When off-center F on Si's site in ZrSi2 (Cmcm) (the 4c Si site whose nearest neighbor is Si at 2.60 Å) is calculated with DFT (r2SCAN), the ΔV$_{rel}$, 216-site supercell is 4.1 Å³, the d$_{min}$(defect–Zr) is 2.20 angstrom, the displacement of the F defect atom from its site center is 0.86 angstrom and the net atomic charge of the F defect atom from Bader analysis is -0.83 e.
We ran r2SCAN-D4//ωB97X-D3(BJ) on the gas-phase electron-impact dissociative ionization e + CHF$_2$CF$_2$CHF$_2$ → CHF$_2$CF$_2$CF$_2$⁺ + H + 2e (parent molecule: 1,1,2,2,3,3-hexafluoropropane) and found that its thermodynamic threshold (T = 0 K) is 13.03 eV.
When CaIn$_2$ (P6$_3$/mmc, No. 194) (relaxed using the r2SCAN functional) is calculated with LAK + Boltzmann transport with a constant mean free path (remark: the same calculation in r2SCAN missed its lab check; the mean Hall coefficient's sign depends on the scattering that is assumed; so anisotropic that a polycrystal's value can lie far from the mean), the normal Hall coefficient at 295 K (low field along a, negative for n-type conduction) is -0.721 ×10⁻¹⁰ m³/C, the low-field ordinary R$_H$ (295 K, H ∥ c) is -12.3 ×10⁻¹⁰ m³/C and the direction-averaged initial slope dρ_H/dB of the ordinary Hall resistivity at 295 K (negative if electron-like) is -4.59 ×10⁻¹⁰ m³/C.
When the aqueous cleavage of the Si-N bond of SiF3-NH2 (a cluster model of silicon nitride) by HF2⁻ (3 further explicit waters, etchant at 1 mol/L, associative path) is calculated with r2SCAN-D4/SMD//B3LYP-D4 (remark: this method missed its lab check; another path, with a much lower barrier, may be taken instead; ωB97M-V's Si-N barriers are far below those from measured etch rates), the free energy of activation ΔG$_{act}$ (25 °C, max. rise from reactants or any prior minimum) is 49.5 kJ mol⁻¹ and the log10 of the Eyring rate constant per bond (s⁻¹) at 25 °C and 1 M etchant is 4.1.
When the gas-phase reaction PtMe2(tmeda) → PtMe(tmeda) + Me (tmeda: tetramethylethylenediamine) is calculated with PBE0-D3(BJ), the Pt-C bond length to the leaving ligand in the reactant is 2.019 angstrom, the total Mayer-Wiberg bond order to the leaving ligand is 0.76, the k$_{rel}$ (relaxed force constant) of the bond undergoing dissociation is 268 N/m, the QTAIM charge of the leaving ligand in the reactant is -0.27 e and the D$_e$ (frozen fragment geometries) is 369 kJ mol⁻¹.
When the gas-phase ion-pair dissociation e⁻ + SeOF$_2$ → SeF$_2$⁺ + O⁻ + e⁻ is calculated with ωB97M-V//ωB97X-D3(BJ) (remark: not checked against measurements), the thermodynamic threshold (T = 0 K) is 12.76 eV.
We ran transition-state theory on HSE06-D3(BJ)//r2SCAN+rVV10 on H2 adsorbed on a full inhibitor layer of octylphosphonic acid (bound by OctPO3H2 + OH* → PC8H18O3* + H2O; 0.7 per nm²) on methylated amorphous SiO$_2$ with 2.8 × 10¹⁴ Si-CH$_3$/cm² and 1.4 × 10¹⁴ OH/cm² (SiOCH model) (1.45 nm² of surface per supercell) (remark: r2SCAN+rVV10 missed its lab check on layers' densities and losses; one patch of a glass that a learned potential made; the slab may have a lower form) and found that its Arrhenius activation energy for molecular desorption (250 °C) is 0.07 eV, its decadic logarithm of the molecular desorption rate constant in s⁻¹ at 150 °C is 12.0, its decadic logarithm of the molecular desorption rate constant in s⁻¹ at 250 °C is 12.2, its decadic logarithm of the molecular desorption rate constant in s⁻¹ at 350 °C is 12.3 and its decadic logarithm of the molecular desorption rate constant in s⁻¹ at 450 °C is 12.4.
When an In atom (bonded to 5 O; 2.72 Å from the defect) at an O vacancy holding one H (charge +1; as H on metal; the missing O was bonded to 2 In and 1 Ga; nearest metals Ga at 1.9 Å, In at 2.1 Å, In at 2.7 Å, In at 3.5 Å and In at 3.6 Å) in amorphous InGaZnO$_4$ is calculated with DFT (r2SCAN) (remark: not checked against measurements; a learned potential made the glass; without the cell's charged background, about 0.2 eV higher per unit of positive charge; with the core hole its sign may differ), the initial-state indium 1s core-electron binding energy minus its mean value in the film without defects is 0.27 eV and the initial-state In 1s core-level binding energy shift relative to the same atom in the defect-free structure is 0.36 eV.